Simulation summary

compound; system; method; remark; result
O-site N dopant in a-InGaZnO₄; O site with d(O–Ga) = 2.02 Å and d(O–In) = 2.11, 2.16, 2.29 Å in the defect-free cell, ε_F at CBM, μ = ½E(N₂) and ½E(O₂); r2SCAN; "a learned potential made the glass; not checked against measurements, and a related check on crystals missed; a single hole may be bound too weakly; one site in one model"; defect formation energy E^f[X^q] for q = 0 5.04 eV
SiClCH3 adsorbed on Ru(0001); -; RPBE//rev-vdW-DF2; the same calculation in rev-vdW-DF2 missed its lab check; ΔE_form (ref. CH₄(g), SiH₄(g), HCl(g), H₂(g)) -1.54 eV
SiF(CH₃)₂ adsorbed on the Mo(110) surface; -; optB88-vdW//rev-vdW-DF2; the same calculation in rev-vdW-DF2 missed its lab check; ΔE_form (ref. CH₄(g), SiH₄(g), HF(g), H₂(g)) -2.06 eV
NH2 adsorbed on Rh(111) precovered with 4.0 NH per nm²; 1.01 nm² cell; rev-vdW-DF2; this method missed its lab check on clean surfaces; "energy of formation from NH₃(g) and H₂(g) -0.24 eV; E_ads − E_ads(clean surface), positive if weaker 0.24 eV"